At the r²SCAN+rVV10 with HSE06 band edges level, vanadium on the Sb site in orthorhombic diantimony trisulfide (4c site, 5 S neighbors, mean distance 2.70 Å, chemical potentials giving the lowest formation energy: Δμ(V) = -2.41 eV, Δμ(Sb) = 0 eV (elemental references)) (remark: not checked against measurements) shows an E_form at the VBM (q = +2) of -0.27 eV, an E_form at the VBM (q = +1) of 0.20 eV, an E_form at the VBM (q = 0) of 0.96 eV, an E_form at the VBM (q = -1) of 2.04 eV, an E_form at the VBM (q = -2) of 3.70 eV and an E_form at the VBM (q = -3) of 5.09 eV.
At the r²SCAN-D4/SMD//B3LYP-D4 level, H₂SO₄ attack on a Ti(OH)₃-OTi(OH)₃ cluster representing TiO₂ with Ti–O bond rupture in aqueous medium (3 extra explicit H2O, [preassociated etchant] = 1 M, via initial coordination of the entering group to the metal) (remark: this method missed its lab check; no saddle was found, so a constrained structure stands in for it; includes the metal's uptake of water; the metal may hold too few waters; forms with a further bridge, which can be much lower, were left out) shows a first transition-state free energy referenced to the reactants at infinite separation (titanium–oxygen bond formation, 25 °C) of -19.0 kJ mol⁻¹.
At the r²SCAN+rVV10 level, the removal of one surface atom as GaCl3(g) on rearranged model of OH-containing a-InGaZnO₄ with HCl adsorbed at an areal density of 5.2 nm⁻² (1.16 nm² supercell) (remark: not checked against measurements; a rebuilt layer, which a real surface needn't reach; an upper bound; one patch of a glass that a learned potential made) shows an E_removal (easiest site found, any ligands from the surface) of 4.64 eV.
According to RPBE + defect scattering theory, a N–vacancy defect pair (Nᵢ–V_Ni) in orthorhombic Al₃Ni₅ (space group Cmmm) (Ni vacancy at Wyckoff 2a, a < b setting) (remark: not checked against measurements) has a direction-averaged residual resistivity per atomic percent in the dilute limit of 36.2 μΩ cm per at.%.
At the rev-vdW-DF2 level, the reaction AlCpCl* → Al(Cp)* + Cl* on Al-terminated NiAl(100) (remark: this method missed its lab check; an adsorbate's ring lies on the surface, and has nearly left its metal) shows an activation energy from the adsorbed reactant of 0.41 eV.
At the ωB97M-V//ωB97X-D3(BJ) level, the gas-phase protolysis Ru(dmpd)2 + CH3OH → Ru(CH3O)(dmpd) + Hdmpd (Hdmpd: 2,4-dimethyl-1,3-pentadiene, dmpd: 2,4-dimethylpentadienyl) shows an Eckart tunneling correction factor for the highest transition state at 100 °C of 1, an Eckart tunneling correction factor for the highest transition state at 200 °C of 1, an Eckart tunneling correction factor for the highest transition state at 300 °C of 1 and an Eckart tunneling correction factor for the highest transition state at 400 °C of 1.
At the r²SCAN with a full core hole level, an O atom (neighbours Zn at 1.93 Å (which has 4 O), In at 2.08 Å (5 O), In at 2.09 Å (5 O)) in a-In–Ga–Zn–O with cation ratio In:Ga:Zn = 3:1:1 (non-defective cell, melt-quench realization 8, spectrum broadened by 1 eV, photon energies calibrated using the experimental ZnO peak) (remark: not checked against measurements; a learned potential made the glass) shows an oxygen K-edge photoabsorption cross section at peak 1 of 4 of 1.08 Mb, an O K-edge absorption cross section at the 2nd of 4 peaks of 0.45 Mb, an O K-edge XANES intensity at the top of peak 3 of 4 (as a cross section) of 0.65 Mb and an O K-edge absorption cross section at the 4th of 4 peaks of 0.44 Mb.
According to ωB97M-V/SMD//B3LYP-D4 with no outer waters, the [Cu(C₅H₈NO₂)(H₂O)₄]⁺ cation in water (octahedral, doublet, ligand bound by 1 amine N and 1 carboxyl O; ligand, in any protonation state: L-prolinate) has a Cu IAO atomic charge of 1.39 e, an intrinsic atomic orbital charge on the L-prolinate ligand of -0.65 e, an IAO charge per coordinated H2O (avg.) of 0.06 e, an intrinsic atomic orbital (IAO) charge of the most positive hydrogen of 0.437 e and an unpaired spin population on the Cu atom of 0.73.
According to HSE06-D3(BJ)//r²SCAN+rVV10, the etch step (*Ge)2GeF2 + HF(g) + HF(g) → (*Ge)GeF3 + *GeH + HF(g) (HF breaking the Ge-Ge back bond, with a second HF as the proton's relay; once the site has reacted with 1 HF) on H-Ge(100) surface (2×1, 1 H on each dimer atom) (cell area 1.28 nm²) (remark: r2SCAN+rVV10 missed its lab check on barriers; a lower path may exist) has a reaction barrier measured from the adsorbed initial state of 2.36 eV, a transition-state energy minus the sum of the isolated reactant energies of 1.55 eV and a ΔE‡_rev (adsorbed products → TS) of 1.71 eV.
According to HISS, Co on the Ti site in anatase (titanium(IV) oxide) (net spin moment: 3 μB for charge +2, 2 μB for charge +1, metastable defect configuration for charge +2) (remark: the same atoms are lower as another defect; such values missed their lab check) has a vertical photoluminescence energy for electron capture at charge +2 of 2.13 eV.
At the HSE06 level, Pt on Al's site in alpha-Al2O3 (space group R-3c) (net spin 1 μB at charge -4 and 0 μB at charge -5) (remark: it has rearranged away from the named sites; one charge is never the lowest (negative U); the same atoms are lower as another defect; an unsure charge correction; such values missed their lab check) shows a reorganization energy in charge state -4, from the optimized geometry of charge state -5 of 1.89 eV and a reorganization energy in charge state -5, from the optimized geometry of charge state -4 of 2.28 eV.
At the rev-vdW-DF2 level, the Sb-on-B substitutional defect paired with a neighbouring H adatom in unsupported monolayer h-BN (remark: the conduction band edge is a weakly bound state; such values missed their lab check) shows a (+1/0) defect level below the bottom of the conduction band of 3.51 eV and a (0/-1) defect level below the bottom of the conduction band of 0.83 eV.
According to r2SCAN, decohesion at a (100) layer of molybdenum atoms substituting for copper in cubic copper (space group Fm-3m) (1 Mo per 4 primitive in-plane unit cells (planar density 3.92 × 10¹⁴ cm⁻²), electrically neutral cell, fracture plane between layers initially 1.79 Å apart) has a rigid-body separation energy E_sep at a crack opening of 2.2 Å of 3.423 J/m2 and an unrelaxed W_sep at large separation of 3.791 J/m2.
At the r2SCAN level, a Si–vacancy defect pair (Si_Ga–V_As) in zincblende gallium monoarsenide (charge 0, Cs symmetry, local vibrational mode: the 3rd highest of 3) (remark: may lie within the host's longitudinal optical band) shows a fractional contribution of the defect's silicon atom to the kinetic energy of the mode of 0.47, a fraction of the mode's kinetic energy on one As atom 2.47 Å from the defect Si atom of 0.17, a fractional contribution to the mode's kinetic energy from the larger contributor of 2 arsenic atoms 2.44 Å from the defect's silicon of 0.07, a fractional contribution to the mode's kinetic energy from the smaller contributor of 2 arsenic atoms 2.44 Å from the defect's silicon of 0.07 and an angle between ⟨110⟩ and the displacement of the defect Si atom of 15 deg.
According to CCSD(T)//ωB97X-D3(BJ), the gas-phase dissociative ionization e⁻ + La(NMe2)2(OH) → La(NMe2)(OH)⁺ + NMe2 + 2 e⁻ (remark: not checked against measurements) has a 0 K thermochemical limit for the reaction of 8.10 eV.
According to r²SCAN-D4//ωB97X-D3(BJ), the reaction Cu(acac) + HI → CuH(acac)I in the gas phase (acac: acetylacetonate) (remark: the same calculation in ωB97M-V missed its lab check on transition metals' reaction enthalpies; a species has a lower, rearranged form; a species is a high-lying triplet, not what would really form) has a heat of reaction ΔH at 298 K of 7.6 kJ mol⁻¹.